First-principles data

crystal  space group  method  result
La7PBr12  R-3  r2SCAN+rVV10  calculated lowest direct bandgap 0.06 eV
BaNaP  P-62m  DFT-HSE06  calculated lowest direct bandgap 1.55 eV; density 3.73 g/cm3; ΔE vs. competing phases -73 meV atom⁻¹